- Ga3AlP4 [P-43m], Fe on Ga's site, an ordered alloy: DD-RSH-CAM (remark: this method missed its lab check on levels) zero-phonon transition energy for electron capture by the q = 0 defect 1.43 eV, Franck–Condon shift for electron capture at charge 0 0.13 eV, mean energy of the phonons coupled to electron capture by a center of charge 0 41 meV, lower bound on the HR factor for electron capture at charge 0 3.2, classical energy barrier to non-radiative electron capture by the defect in charge state 0 3.24 eV, emission peak energy for radiative electron capture in charge state 0 1.30 eV
- ordered Mg<sub>0.25</sub>Zn<sub>0.75</sub>Se [No. 215], interstitial W atom (W<sub>i</sub>), alloy with ordered site occupancies: HSE06 hybrid DFT (remark: a lower state may be missing; this method missed its lab check on levels) zero-phonon transition energy for electron capture by the q = +3 defect 1.70 eV, Franck–Condon shift for electron capture at charge +3 0.27 eV, mean energy of the phonons coupled to electron capture by a center of charge +3 25 meV, lower bound on the HR factor for electron capture at charge +3 10.9, classical energy barrier to non-radiative electron capture by the defect in charge state +3 1.85 eV, emission peak energy for radiative electron capture in charge state +3 1.42 eV
- Zn4SeS3 [P-43m], Hf on Zn's site, an ordered alloy: DD-RSH-CAM ZPL position for hole capture by a center of charge +1 2.38 eV, reorganisation energy λ for hole capture by a centre of charge +1 0.37 eV, ⟨ħω⟩ (h⁺ capture, initial q = +1) 35 meV, Huang–Rhys factor S (lower bound, hole capture, q = +1) 10.6, classical NMP hole-capture barrier (initial charge state +1) 2.73 eV, vertical emission energy for radiative hole capture by the +1 state 2.01 eV